Calculated properties

At the r²SCAN level, GeSiO4 (F-43m) shows a calculated smallest direct gap of 4.812 eV. According to GGA-PBE, Ba₂SrTi₃O₉ (P3m1, trigonal) (-0.75% biaxial strain in the (001) plane) has a calculated smallest direct gap of 2.518 eV. At the GGA-PBE level, Na₂AuP (Cmcm, orthorhombic) (+0.5% uniaxial strain along [001]) shows a calculated smallest direct gap of 0.349 eV. At the revPBE level, zinc blende cadmium sulphide shows a calculated smallest direct gap of 1.284 eV. In experiments on it, the band gap is 2.42 eV (sphalerite, 298 K).